| Crystal | Symmetry | Case | Theory | Result | lab value |
|---|---|---|---|---|---|
| monoclinic Co2 Ge1 Si1 | P2$_1$ | uniaxial strain ε = +1.5% along [100] | r²SCAN | lattice constant a 4.544 Å; lattice constant b 4.458 Å; lattice constant c 4.470 Å; density 8.017 g/cm³; mean distance to the nearest neighbour 2.319 Å; shortest distance from Ge to its first shell of neighbours 2.354 Å | - |
| Hf3Zr2S10 | C2/m | - | PBE+D3(BJ) | lattice constant a 31.28 Å; lattice constant b 3.614 Å; lattice constant c 5.739 Å; density 5.317 g/cm³; mean distance to the nearest neighbour 2.538 Å; β of the conventional cell 90.02 ° | - |
| tetragonal Ba2 F8 Pb1 Sn1 | P4mm | - | PBE+D3(BJ) | lattice constant a 4.473 Å; lattice constant c 10.67 Å; density 5.852 g/cm³; mean distance to the nearest neighbour 2.365 Å | - |
| orthorhombic C1 Ge1 Si1 Sn1 | Pmm2 | - | PBE | lattice constant a 3.196 Å; lattice constant b 4.068 Å; lattice constant c 5.729 Å; density 5.160 g/cm³; mean distance to the nearest neighbour 2.129 Å | - |
| monoclinic Al3 As2 Ga1 P2 | Pm | (001) plane strained biaxially by +1% | PBE | lattice constant a 5.665 Å; lattice constant b 4.015 Å; lattice constant c 7.912 Å; density 3.345 g/cm³; mean distance to the nearest neighbour 2.414 Å; shortest distance from P to its first shell of neighbours 2.387 Å | - |
| orthorhombic Co2 Nd3 Si3 | Cmcm | - | PBE | lattice constant a 4.141 Å; lattice constant b 11.04 Å; lattice constant c 14.01 Å | - |
| rhombohedral In1 N7 Sc4 Y2 | R3m | - | PBE | lattice constant a 3.305 Å; lattice constant c 56.16 Å; density 5.350 g/cm³; mean distance to the nearest neighbour 2.316 Å; shortest distance from N to its first shell of neighbours 2.265 Å; longest distance from N to its first shell of neighbours 2.405 Å | - |
| monoclinic Ge1 Si1 Ti1 Zr1 | Pm | (001) plane strained biaxially by +1.5% | PBEsol | lattice constant a 5.270 Å; lattice constant b 3.803 Å; lattice constant c 6.707 Å; density 5.926 g/cm³; mean distance to the nearest neighbour 2.603 Å; shortest distance from Zr to its first shell of neighbours 2.688 Å | - |
| Chevrel-phase NdMo$_6$Se$_8$ | - | - | PBEsol | lattice constant a 9.348 Å; lattice constant c 11.93 Å; density 7.461 g/cm³; mean distance to the nearest neighbour 2.546 Å | a = 9.47, c = 11.93 Å (rhombohedral, hexagonal axes) |
| orthorhombic Ba1 Bi1 Mn1 Pb1 | Imm2 | - | PBE | lattice constant a 4.545 Å; lattice constant b 4.639 Å; lattice constant c 25.11 Å; density 7.633 g/cm³; mean distance to the nearest neighbour 3.128 Å | - |
| orthorhombic In1 Se4 V1 | Pmn2$_1$ | (001) plane strained biaxially by -1.6% | PBE+D3(BJ) | lattice constant a 3.409 Å; lattice constant b 6.630 Å; lattice constant c 11.47 Å; density 6.170 g/cm³; mean distance to the nearest neighbour 2.506 Å; shortest distance from V to its first shell of neighbours 2.388 Å | - |
| Ho5Eu3MnGa3 | P63mc | - | PBE+U | lattice constant a 10.11 Å; lattice constant c 7.449 Å | - |